DFT results

Calculations on Ni on Mo's site in free-standing monolayer 2H-MoTe2 with rev-vdW-DF2 (remark: not checked against measurements) yield a formation energy in the neutral charge state with chemical potentials from fcc Ni and bcc Mo of 2.17 eV.
Calculations on C_S in free-standing monolayer 2H-WS2 under 4% biaxial tensile strain with hybrid DFT (HSE06) (remark: not checked against measurements) yield a formation energy when neutral (from graphite and α-S) of 3.90 eV.
Calculations on the in-layer B interstitial defect in free-standing ML 2H-WSe2 with hybrid DFT (HSE06) (remark: the same atoms are lower as another defect; not checked against measurements) yield a neutral defect formation energy (α-boron reference) of 3.00 eV.
Calculations on an adatom of O on free-standing monolayer 2H-MoS2 with rev-vdW-DF2 (remark: not checked against measurements) yield a formation energy for charge state q = 0, with O2 gas as the source of -0.57 eV.